Computed values

According to RPBE on r²SCAN+rVV10 geometries, the short-circuited Re(0001)/Pca2_1-ZrO2(001)/Re(0001) heterostructure (single-domain film of 8 cation planes, atomically sharp contacts to hcp rhenium strained to match it, polarization with respect to the cubic fluorite phase) (remark: the same calculation in r2SCAN+rVV10 missed its lab check; the electrode is strained by up to 6.0%; includes any change in the interface's bonding) has a ΔΦ_B for electrons (P away from electrode − P toward electrode) of -0.85 eV. According to r²SCAN+rVV10, a wurtzite-phase Al0.67Sc0.33N (0001) layer between two grounded Ti-terminated TiN (111) contacts (8 cation planes thick, ordered alloy with zigzag chains of the rarer cation, rock-salt TiN strained to fit the film, abrupt single-domain model, with Ru in place of the metal of the electrode's first plane at its top interface, at the top electrode) (remark: this method missed its lab check; the electrode is strained by up to 5.6%; an electrode reconstructed; includes any change in the interface's bonding) has a ΔΦ_B for electrons (P away from electrode − P toward electrode) of -0.07 eV and an effective screening length λ_eff of -0.003 Å. According to r²SCAN+rVV10, a shorted capacitor of polar (Pca21) Hf0.5Zr0.5O2 (001) between W(110) electrodes (8 cation planes thick, ordered alloy, at -1% biaxial strain, bcc W strained to fit the film, abrupt single-domain model, polarization counted from cubic fluorite) (remark: this method missed its lab check; includes any change in the interface's bonding) has a ΔΦ_B for electrons (P away from electrode − P toward electrode) of -0.40 eV and an effective screening length λ_eff of -0.029 Å. At the PBEsol with a finer k-mesh on r²SCAN+rVV10 geometries level, the TiN/o-ZrO2/TiN stack in short circuit ((001)-oriented Pca2_1 film, Ti-terminated (111) electrodes) (8 cation planes thick, rock-salt TiN strained to fit the film, abrupt single-domain model, polarization counted from cubic fluorite, with 1 O removed for each outermost cation at its top interface, at the bottom electrode) (remark: the same calculation in r2SCAN+rVV10 missed its lab check; a band edge is near the Fermi level in r2SCAN+rVV10, so carriers may spill into the film; electrons in the film probably pin an interface's barrier; includes any change in the interface's bonding) shows a ΔΦ_B for electrons (P away from electrode − P toward electrode) of 0.47 eV. According to RPBE on r²SCAN+rVV10 geometries, a shorted capacitor of wurtzite GaN (0001) between NbO2-ended SrNbO3(001) electrodes (8 cation planes thick, cubic perovskite SrNbO3 strained to fit the film, single domain) (remark: the same calculation in r2SCAN+rVV10 missed its lab check; an interface reacted; sensitive to the k-mesh; includes any change in the interface's bonding) has a ΔΦ_B for electrons (P away from electrode − P toward electrode) of -0.18 eV. According to r²SCAN+rVV10, the TiN/o-Hf0.5Zr0.5O2/TiN stack in short circuit ((001)-oriented Pca2_1 film, Ti-terminated (111) electrodes) (8 cation planes thick, ordered alloy, at +2% biaxial strain, rock-salt TiN strained to fit the film, abrupt single-domain model, polarization counted from cubic fluorite) (remark: this method missed its lab check; a band edge is near the Fermi level in r2SCAN+rVV10, so carriers may spill into the film; electrons in the film probably pin an interface's barrier; includes any change in the interface's bonding) has a ΔΦ_B for electrons (P away from electrode − P toward electrode) of 0.47 eV. According to PBEsol with a finer k-mesh on r²SCAN+rVV10 geometries, ferroelectric t-PbZr0.5Ti0.5O3(001) (P4mm) between (001)-oriented iridium plates with no voltage across them (16 cation planes thick, ending in (Zr,Ti)O2 below and PbO above, ordered alloy, fcc Ir strained to fit the film, abrupt single-domain model, at the top electrode) (remark: the same calculation in r2SCAN+rVV10 missed its lab check; a band edge is near the Fermi level in r2SCAN+rVV10, so carriers may spill into the film; includes any change in the interface's bonding) has a ΔΦ_B for electrons (P away from electrode − P toward electrode) of 0.07 eV. At the spin-polarized r²SCAN+rVV10 on geometries relaxed without spin level, the TiN/o-HfO2/TiN stack in short circuit ((001)-oriented Pca2_1 film, Ti-terminated (111) electrodes) (8 cation layers thick, TiN (NaCl structure) strained to the film's in-plane lattice, single-domain state, abrupt interfaces, polarization zero at cubic fluorite) (remark: the same calculation in r2SCAN+rVV10 missed its lab check; includes any change in the interface's bonding) shows a ΔΦ_B for electrons (P away from electrode − P toward electrode) of -0.15 eV. At the RPBE on r²SCAN+rVV10 geometries level, a short-circuited Pt(111)/wurtzite Al0.67Sc0.33N(0001)/Pt(111) capacitor (8 cation planes thick, ordered alloy with zigzag chains of the rarer cation, fcc Pt strained to fit the film, abrupt single-domain model, with W in place of the metal of the electrode's first plane at its top interface, at the top electrode) (remark: the same calculation in r2SCAN+rVV10 missed its lab check; an electrode reconstructed; includes any change in the interface's bonding) shows a ΔΦ_B for electrons (P away from electrode − P toward electrode) of -0.79 eV. According to r²SCAN+rVV10, a shorted capacitor of polar (Pca21) Hf0.5Zr0.5O2 (001) on Ti-ended TiN(111) and under Ta-ended TaN(111) (8 cation planes thick, ordered alloy, rock-salt TiN and rock-salt TaN strained to fit the film, abrupt single-domain model, polarization counted from cubic fluorite, at the top electrode) (remark: this method missed its lab check; an electrode reconstructed; includes any change in the interface's bonding) has a ΔΦ_B for electrons (P away from electrode − P toward electrode) of -0.80 eV and an effective screening length λ_eff of -0.064 Å. At the r²SCAN+rVV10 level, a short-circuited Mo(110)/wurtzite Al0.67Sc0.33N(0001)/Mo(110) capacitor (8 cation planes thick, ordered alloy with zigzag chains of the rarer cation, bcc Mo strained to fit the film, single domain, with Ti in place of the metal of the electrode's first plane at its top interface, at the bottom electrode) (remark: this method missed its lab check; an interface reacted; includes any change in the interface's bonding) shows a ΔΦ_B for electrons (P away from electrode − P toward electrode) of -0.42 eV and an effective screening length λ_eff of -0.017 Å. According to PBEsol on r²SCAN+rVV10 geometries, a short-circuited TaC(001)/Hf0.5Zr0.5O2(001)/TaC(001) heterostructure with Hf0.5Zr0.5O2 in the polar orthorhombic phase (Pca2_1) (thickness: 8 cation planes, alloy: ordered, electrodes: TaC (B1) strained to the film, model: abrupt single-domain, P reference: cubic fluorite) (remark: the same calculation in r2SCAN+rVV10 missed its lab check; the electrode is strained by up to 5.3%; includes any change in the interface's bonding) has a ΔΦ_B for electrons (P away from electrode − P toward electrode) of 1.45 eV.